{"formula": "fluorinated anatase TiO2 (001) surface bearing 4.7 terminal F/nm², after 4.7 O/nm² were each substituted by 2 F", "case": "reaction O(surface) + F2(g) → 2 F(surface) + 1/2 O2(g), periodic surface cell, 1.28 nm² in area", "xc": "r2SCAN+rVV10", "remark": "not checked against measurements; a rebuilt layer, which a real surface needn't reach", "mean ΔE_rxn from zero up to this coverage [eV]": -4.65}
{"formula": "initially bare W(110), after adsorbing 14.2 Br per nm²", "case": "reaction Br(g) → Br(surface), 0.85 nm² cell", "xc": "rev-vdW-DF2//r2SCAN+rVV10", "remark": "r2SCAN+rVV10 missed its lab check; a rebuilt layer, which a real surface needn't reach", "mean ΔE_rxn from zero up to this coverage [eV]": -2.71}
{"formula": "initially bare Pd(111), after adsorbing 11.4 O per nm²", "case": "reaction 1/2 O2(g) → O(surface), 0.79 nm² cell", "xc": "RPBE//r2SCAN+rVV10", "remark": "r2SCAN+rVV10 missed its lab check; a rebuilt layer, which a real surface needn't reach; its electronic state is in doubt; r2SCAN+rVV10's magnetism here may be an artefact", "mean ΔE_rxn from zero up to this coverage [eV]": -0.36, "coverage-averaged reaction energy, 7.6 nm⁻² → this coverage [eV]": 0.00}
{"formula": "O/4H-SiC(11-20) at 14.9 O per nm², starting from the bare surface", "case": "reaction H2O(g) → O(surface) + H2(g), periodic surface cell, 1.07 nm² in area", "xc": "HSE06//r2SCAN+rVV10", "remark": "r2SCAN+rVV10 missed its lab check on metals; a lower structure may exist; a rebuilt layer, which a real surface needn't reach", "mean ΔE_rxn from zero up to this coverage [eV]": -1.18}
{"formula": "Si(111) with a full top-site H termination (one H per top Si atom) after adsorbing 6.9 H per nm²", "case": "reaction 1/2 H2(g) → H(surface), periodic surface cell, 1.15 nm² in area", "xc": "r2SCAN+rVV10", "remark": "this method missed its lab check on metals; a rebuilt layer, which a real surface needn't reach", "coverage-averaged reaction energy, 5.2 nm⁻² → this coverage [eV]": 0.20}
{"formula": "restructured low-cristobalite SiO2(101) carrying NH2, after exchanging 4.9 NH2 nm⁻² for F", "case": "reaction NH2(surface) + 1/2 F2(g) → F(surface) + 1/2 N2(g) + H2(g), periodic surface cell, 1.63 nm² in area", "xc": "HSE06//r2SCAN+rVV10", "remark": "not checked against measurements; a rebuilt layer, which a real surface needn't reach; the surface is metastable, as it has a lower form", "mean ΔE_rxn from zero up to this coverage [eV]": -2.60}
{"formula": "initially clean Ge(100)-p(2×2) with buckled dimers after adsorption of 6.3 I atoms per nm²", "case": "reaction HI(g) → I(surface) + 1/2 H2(g), periodic surface cell, 1.28 nm² in area", "xc": "RPBE//r2SCAN+rVV10", "remark": "r2SCAN+rVV10 missed its lab check on metals", "mean ΔE_rxn from zero up to this coverage [eV]": -0.92}
{"formula": "initially bare Si0.5Ge0.5(100)-p(2×2) with buckled dimers after adsorption of 9.8 H per nm²", "case": "reaction H(g) → H(surface), periodic surface cell, 1.23 nm² in area", "xc": "HSE06//r2SCAN+rVV10", "remark": "r2SCAN+rVV10 missed its lab check on metals; a rebuilt layer, which a real surface needn't reach; one random arrangement of the alloy", "mean ΔE_rxn from zero up to this coverage [eV]": -2.84}
{"formula": "initially bare rutile SnO2(110), after replacing 2.3 O per nm² by S", "case": "reaction O(surface) + 1/2 S2(g) → S(surface) + 1/2 O2(g), 1.29 nm² cell", "xc": "r2SCAN+rVV10", "remark": "not checked against measurements; sensitive to the slab's thickness", "mean ΔE_rxn from zero up to this coverage [eV]": 1.04}
{"formula": "tantalum (110) surface, bare before adsorption, with 9.8 × 10¹⁴ Cl atoms/cm² adsorbed", "case": "reaction 1/2 Cl2(g) → Cl(surface), periodic surface cell, 0.92 nm² in area", "xc": "RPBE//r2SCAN+rVV10", "remark": "r2SCAN+rVV10 missed its lab check", "mean ΔE_rxn from zero up to this coverage [eV]": -2.51, "coverage-averaged reaction energy, 6.5 nm⁻² → this coverage [eV]": -1.95}
{"formula": "diamond(111), with one H on each top C atom, after adsorbing 4.6 H per nm²", "case": "reaction 1/2 H2(g) → H(surface), periodic surface cell, 0.88 nm² in area", "xc": "HSE06//r2SCAN+rVV10", "remark": "r2SCAN+rVV10 missed its lab check on metals; a rebuilt layer, which a real surface needn't reach", "mean ΔE_rxn from zero up to this coverage [eV]": 0.83, "coverage-averaged reaction energy, 2.3 nm⁻² → this coverage [eV]": 0.52}
{"formula": "rearranged form of bare C54-TiSi2(001), after adsorbing 15.3 O per nm²", "case": "reaction H2O(g) → O(surface) + H2(g), periodic surface cell, 1.57 nm² in area", "xc": "RPBE//r2SCAN+rVV10", "remark": "not checked against measurements; a rebuilt layer, which a real surface needn't reach", "mean ΔE_rxn from zero up to this coverage [eV]": -1.27}
{"formula": "ruthenium (10-10) surface, bare before adsorption, with 6.5 × 10¹⁴ F atoms/cm² adsorbed", "case": "reaction HF(g) → F(surface) + 1/2 H2(g), periodic surface cell, 0.92 nm² in area", "xc": "r2SCAN+rVV10", "remark": "this method missed its lab check; its electronic state is in doubt; r2SCAN+rVV10's magnetism here may be an artefact", "mean ΔE_rxn from zero up to this coverage [eV]": -0.66}
{"formula": "initially bare Ag(111), after adsorbing 20.8 O per nm²", "case": "reaction O(g) → O(surface), 0.86 nm² cell", "xc": "r2SCAN+rVV10", "remark": "this method missed its lab check; a rebuilt layer, which a real surface needn't reach; the slab may be too thin", "mean ΔE_rxn from zero up to this coverage [eV]": -3.32}
{"formula": "AlN(0001) with 1.0 × 10¹⁴ HCl/cm² adsorbed on an initial termination of 75% Al–NH2 and 25% Al–NH3", "case": "reaction HCl(g) → HCl(surface, split or whole), periodic surface cell, 1.00 nm² in area", "xc": "HSE06//r2SCAN+rVV10", "remark": "not checked against measurements; a rebuilt layer, which a real surface needn't reach; the polar slab has an unscreened field", "mean ΔE_rxn from zero up to this coverage [eV]": -1.36}
{"formula": "Cl-substituted α-MoO3(010) (initially bare, 0.8 O replaced per nm², 2 Cl per replaced O)", "case": "reaction O(surface) + Cl2(g) → 2 Cl(surface) + 1/2 O2(g), periodic surface cell, 1.29 nm² in area", "xc": "RPBE//r2SCAN+rVV10", "remark": "not checked against measurements; a rebuilt layer, which a real surface needn't reach; the slab may be too thin", "mean ΔE_rxn from zero up to this coverage [eV]": 1.61}